DFT results

HSE predicts that Fe substituting for Cu in triclinic CuWO4 [P-1] (1 in 4) (remark: not the ground state) has a calculated highest occupied to lowest unoccupied eigenvalue gap of 1.120 eV, a total spin magnetic moment of the cell of 7 μ_B and a highest spin magnetic moment among all atomic sites of 3.546 μ_B.
HSE gives substitutional Si on the P site (Si<sub>P</sub>) in AuCaP [No. 194] (site fraction 1/8) a calculated highest occupied to lowest unoccupied eigenvalue gap of 0.000 eV.
r²SCAN predicts that neutral antisite Ga on the As sublattice (Ga<sub>As</sub>) (site 3 of 3) in Ga<sub>6</sub>PAs<sub>5</sub> [No. 115] (24 atoms per supercell) has a calculated highest occupied to lowest unoccupied eigenvalue gap of 0.000 eV.
HSE predicts that Na substituting for Ca (6-fold site) in Ca2LaRuO6 [Pc] (1 in 8) (remark: not the ground state) has a calculated highest occupied to lowest unoccupied eigenvalue gap of 1.020 eV, a total spin magnetic moment of the cell of 11 μ_B and a highest spin magnetic moment among all atomic sites of 1.863 μ_B.